Computed values

RPBE on r2SCAN+rVV10 geometries run on single Ni atom on freestanding 1H-WSe2 monolayer with two adjacent Se vacancies in the top Se layer (remark: not checked against measurements) finished: through-sheet diffusion barrier from above, starting at the landing site = 3.16 eV, out-of-plane diffusion barrier across the sheet from the bottom side, from the landing site = 1.53 eV
r2SCAN+rVV10 run on Pb single atom on free-standing graphene with a V_C defect whose 3 nearest-neighbour atoms are substituted by N (remark: not checked against measurements) finished: cross-layer diffusion barrier starting at the landing site = 6.10 eV
RPBE on r2SCAN+rVV10 geometries run on one Ta adatom on free-standing monolayer 1H-MoS2 with three vacant S columns around one ring (remark: not checked against measurements; leaving the opening costs more) finished: cross-layer diffusion barrier starting at the landing site = 2.27 eV, permeation barrier across the sheet, referenced to the lowest-energy site = 2.27 eV
r2SCAN+rVV10 run on one K atom on a free-standing trigonal-prismatic (1H) MoTe2 monolayer missing one Te atom from its upper face (remark: not checked against measurements) finished: through-sheet diffusion barrier from above, starting at the landing site = 5.58 eV, out-of-plane diffusion barrier across the sheet from the bottom side, from the landing site = 5.01 eV